Computed values

1. Co2NiSi6 (Immm), (100) surface, 7.6 Å film: PBE surface energy 1.58 J/m²
2. LaNbO4 (I41/a), (001) surface, 5.9 Å film: TPSS (remark: doubtful: it includes the strain energy of another functional's geometry) surface energy 0.59 J/m²
3. orthorhombic ZrTiSi₄ (zirconium titanium silicide) (Pmmn), (010) slab, 5.4 Å film: PET-OMat-S (machine-learned potential) surface energy 1.64 J/m²
4. monoclinic Ti₄CN₃ (010) (C2/m), 6.0 Å film: r2SCAN (remark: doubtful: it includes the strain energy of another functional's geometry) surface energy 3.22 J/m²